Simulation summary

Task: estimate the r2SCAN+rVV10 result for a top Ca atom (originally bonded to 5 O) carrying 2 Cl and 2 NH3 (the surface has 2 H on its O atoms) on clean (100) surface of CaO (cell area 1.37 nm²) (remark: a state may be metastable).
Answer: Bader charge of the Ca atom 1.54 e, total Bader charge of the ligands -1.74 e, outward displacement of the Ca atom 2.25 Å, length of the Ca atom's shortest bond to the surface 2.15 Å and number of the Ca atom's remaining bonds to the surface 1